Task: estimate the PBE+D3(BJ) result for a neutral vacancy on the In sublattice (V<sub>In</sub>) (site 2 of 2) in rhombohedral In1 S1 (space group R3m, no. 160) (simulation box of 28 atoms).
Answer: mean outward shift of the defect site's first shell of neighbours -0.764 Å and largest shift of a host atom 1.351 Å

Task: estimate the DFT (PBE) result for neutral B on the Ga site (B<sub>Ga</sub>) in calcite-type GaBO<sub>3</sub> (simulation box of 40 atoms).
Answer: mean outward shift of the defect site's first shell of neighbours -0.054 Å and largest shift of a host atom 0.224 Å

Task: estimate the DFT (PBE) result for a neutral Ga-on-In antisite in InGaAl2O6 (space group R3) (40-atom cell).
Answer: mean outward shift of the defect site's first shell of neighbours -0.106 Å and largest shift of a host atom 0.163 Å

Task: estimate the DFT (r2SCAN) result for a neutral B vacancy (site 3 of 4) in AlGaB4N6 (space group Pm) (24-atom cell).
Answer: mean outward shift of the defect site's first shell of neighbours 0.167 Å and largest shift of a host atom 0.270 Å

Task: estimate the DFT (PBEsol) result for neutral Al on the Ru site (Al<sub>Ru</sub>) in orthorhombic Al2 Ru1 (space group Fddd, no. 70) (simulation box of 24 atoms).
Answer: mean outward shift of the defect site's first shell of neighbours 0.043 Å and largest shift of a host atom 0.056 Å

Task: estimate the PBE+D3(BJ) result for a neutral Se vacancy (site 2 of 3) in BiSb3Se3Te3 (space group Cm) (30-atom cell).
Answer: mean outward shift of the defect site's first shell of neighbours -0.103 Å and largest shift of a host atom 0.125 Å

Q: What does DFT (r2SCAN) give for neutral N on the C site (N<sub>C</sub>) in orthorhombic C1 Hf1 N3 Zr3 (space group Pmmm, no. 47) (simulation box of 32 atoms)?
A: The mean outward shift of the defect site's first shell of neighbours is 0.017 Å and the largest shift of a host atom is 0.019 Å.

Q: What does DFT (PBE) give for a neutral vacancy on the Cu sublattice (V<sub>Cu</sub>) in cubic Cu1 S2 (space group Pa-3, no. 205) (simulation box of 24 atoms)?
A: The mean outward shift of the defect site's first shell of neighbours is 0.087 Å and the largest shift of a host atom is 0.105 Å.

Task: estimate the DFT (PBE) result for a neutral vacancy on the In sublattice (V<sub>In</sub>) (site 2 of 2) in trigonal Al1 As3 In2 (space group P3m1, no. 156) (simulation box of 24 atoms).
Answer: mean outward shift of the defect site's first shell of neighbours -0.277 Å and largest shift of a host atom 0.320 Å

Task: estimate the DFT (PBE) result for a neutral Ti vacancy in TiNbSi4 (space group Amm2) (30-atom cell).
Answer: mean outward shift of the defect site's first shell of neighbours -0.105 Å and largest shift of a host atom 0.178 Å

Q: What does PBE+D3(BJ) give for a neutral Ga-on-Te antisite (next to 3 In) in InGaTe2 (space group P-6m2) (32-atom cell)?
A: The mean outward shift of the defect site's first shell of neighbours is -0.354 Å and the largest shift of a host atom is 0.364 Å.

Q: What does PBE+D3(BJ) give for a neutral vacancy on the S sublattice (V<sub>S</sub>) (site 2 of 3) in monoclinic ordered Sb<sub>2</sub>S<sub>1.5</sub>Te<sub>1.5</sub> (space group Cm, no. 8) (simulation box of 30 atoms)?
A: The mean outward shift of the defect site's first shell of neighbours is -0.111 Å and the largest shift of a host atom is 0.201 Å.

Task: estimate the DFT (PBE) result for a neutral Hf vacancy (site 3 of 3) in Hf3Ti2NbN6 (space group Pm) (24-atom cell).
Answer: mean outward shift of the defect site's first shell of neighbours 0.072 Å and largest shift of a host atom 0.122 Å

Q: What does DFT (PBEsol) give for a neutral vacancy on the Ga sublattice (V<sub>Ga</sub>) (site 2 of 6) in monoclinic As1 Ga6 Sb5 (space group Pm, no. 6) (simulation box of 24 atoms)?
A: The mean outward shift of the defect site's first shell of neighbours is -0.282 Å and the largest shift of a host atom is 0.397 Å.

Task: estimate the DFT (r2SCAN) result for a neutral Ti vacancy (next to 2 C and 4 N) in Ti6CN5 (space group P-1) (24-atom cell).
Answer: mean outward shift of the defect site's first shell of neighbours 0.073 Å and largest shift of a host atom 0.094 Å

Q: What does DFT (PBEsol) give for a neutral vacancy on the Ca sublattice (V<sub>Ca</sub>) in ilmenite-type CaSnO<sub>3</sub> (simulation box of 30 atoms)?
A: The mean outward shift of the defect site's first shell of neighbours is 0.178 Å and the largest shift of a host atom is 0.231 Å.

Task: estimate the DFT (PBEsol) result for neutral Ti on the Pb site (Ti<sub>Pb</sub>) in tetragonal Nb1 O6 Pb2 Ti1 (space group P4/mmm, no. 123) (simulation box of 30 atoms).
Answer: mean outward shift of the defect site's first shell of neighbours -0.017 Å and largest shift of a host atom 0.415 Å

Q: What does DFT (r2SCAN) give for a neutral Si-on-Ge antisite in W2GeSi3 (space group P2/m) (24-atom cell)?
A: The mean outward shift of the defect site's first shell of neighbours is -0.023 Å and the largest shift of a host atom is 0.029 Å.

Q: What does DFT (PBE) give for a neutral vacancy on the Pt sublattice (V<sub>Pt</sub>) (next to 3 Pt and 3 Te) in mitrofanovite Pt<sub>3</sub>Te<sub>4</sub> (space group R-3m, no. 166) (simulation box of 28 atoms)?
A: The mean outward shift of the defect site's first shell of neighbours is -0.165 Å and the largest shift of a host atom is 0.252 Å.

Q: What does DFT (PBE) give for a neutral vacancy on the Zn sublattice (V<sub>Zn</sub>) (site 1 of 2) in rhombohedral ordered Mg<sub>0.2</sub>Zn<sub>0.8</sub>O (space group R-3m, no. 166) (simulation box of 40 atoms)?
A: The mean outward shift of the defect site's first shell of neighbours is 0.118 Å and the largest shift of a host atom is 0.143 Å.

Task: estimate the DFT (PBE) result for neutral Ga on the Al site (Ga<sub>Al</sub>) (site 1 of 2) in orthorhombic Al2 B1 Ga1 N4 (space group Fmm2, no. 42) (simulation box of 32 atoms).
Answer: mean outward shift of the defect site's first shell of neighbours 0.053 Å and largest shift of a host atom 0.059 Å

Task: estimate the DFT (PBEsol) result for neutral In on the Sb site (In<sub>Sb</sub>) (site 4 of 6) in monoclinic ordered In<sub>0.625</sub>Al<sub>0.375</sub>P<sub>0.25</sub>Sb<sub>0.75</sub> (space group Pm, no. 6) (simulation box of 32 atoms).
Answer: mean outward shift of the defect site's first shell of neighbours -0.004 Å and largest shift of a host atom 0.171 Å

Q: What does PBE+D3(BJ) give for a neutral vacancy on the Se sublattice (V<sub>Se</sub>) (site 2 of 3) in orthorhombic Bi2 Se3 (space group Pnma, no. 62) (simulation box of 40 atoms)?
A: The mean outward shift of the defect site's first shell of neighbours is -0.096 Å and the largest shift of a host atom is 0.277 Å.

Task: estimate the DFT (PBEsol) result for a neutral Ba vacancy in rock-salt BaSe (space group Fm-3m) (32-atom cell).
Answer: mean outward shift of the defect site's first shell of neighbours 0.131 Å and largest shift of a host atom 0.131 Å